1. Cr2USe6 (C2/m): r²SCAN+rVV10 volume 23.8 Å³/atom